Calculated properties

[r²SCAN] ZrNbAu2Ge4 (#99): plasma energy = 3.03 eV, root mean square (RMS) electron velocity on the Fermi surface = 4.94 ×10⁵ m/s, bulk resistivity × electron mean free path = 28.1 ×10⁻¹⁶ Ω m², minimum plasma energy ħω_p = 2.21 eV, largest principal plasma frequency = 3.37 eV, product of resistivity and electron mean free path along the most favourable axis = 23.0 ×10⁻¹⁶ Ω m²
[r2SCAN+rVV10] K2LiPaTe4 (#10): energy offset between the first and second valence bands = 0.02 eV
[r²SCAN] Li2CdSn (#225): real permittivity ε′ at 633 nm = -20, absorptive part ε2 of the complex permittivity for 633 nm light = 56
[r2SCAN+U+rVV10] Na6TiI8 (#166): net spin moment = 0.13 μB/atom
[r²SCAN] SrPt5Au7 (#44): average Sr Bader charge = 1.51 e, average Pt Bader charge = -0.20 e, average Au Bader charge = -0.08 e
[r²SCAN] NiRu2Ir9 (#123): average spin moment ms per Ni site including the moments it induces = 0.62 μ_B
[r²SCAN] Li4Sr2PbSn (Pmm2): opaque-surface solar absorptance α_sol = 53 %, daylight transmission at 10 nm thickness = 21 %, energy width ΔE of the hyperbolic window = 0.00 eV, mean interband ε″ (800–2500 nm) = 2.7
[r²SCAN] Sr3Ni4Sn4 (Immm): enthalpy of formation = -0.39 eV per atom